Computed values

[r²SCAN+rVV10] TiN(100) (clean surface), (ethylcyclopentadienyl)(pyrrolyl)ruthenium adsorbed on a full inhibitor layer of butanethiol (bound by BuSH → C4H9S* + ½ H2; 5.6 per nm²), less one molecule per cell,, 1.78 nm² cell (remark: not checked against measurements; the reference layer relaxed to a lower form): molecular E_ads, negative for exothermic adsorption = -0.56 eV
[rev-vdW-DF2//r²SCAN+rVV10] a-HfO2 surface covered with fluorine at 6.7 atoms/nm², tetrakis(ethylmethylamido)hafnium adsorbed, 1.19 nm² cell (remark: not checked against measurements; crowded by its periodic images; one patch of a glass that a learned potential made; the slab has a lower form): molecular E_ads, negative for exothermic adsorption = -2.22 eV